DFT results

We ran DFT (PBEsol) on Te2SeSO8 in Cm (-2.4% uniaxial strain along [100]) and found that its average electron effective mass is 0.50 m_e.
We ran DFT (PBEsol) on Cd3 O8 P2 in P-1, No. 2 and found that its average electron effective mass is 0.39 m_e.
We ran r2SCAN meta-GGA on As1 Ba4 Br2 Sb1 in I-4m2, No. 119 and found that its average electron effective mass is 0.38 m_e.
We ran DFT (PBEsol) on Cs1 F6 Rb1 Sn1 in P312, No. 149 and found that its average electron effective mass is 0.72 m_e.